Computed values

rev-vdW-DF2 predicts that Pt2Br3F5 [P21] has an energy of formation of -0.9 eV per atom.
DFT (r2SCAN) predicts that RhNbO4 [Pca21] has a volume of 11 Å³ per atom.
DFT (PBEsol) predicts that SrPd4O5 [I4/m] has a density of 8.14 g/cm³ and a states at Fermi level of 0.61 per eV per atom.
DFT (r2SCAN) gives CsLa2RuTe2 [P-3m1] a density of 5.70 g/cm³, an energy above competing phases of 359 meV/atom and a cohesive energy of 4.16 eV/atom.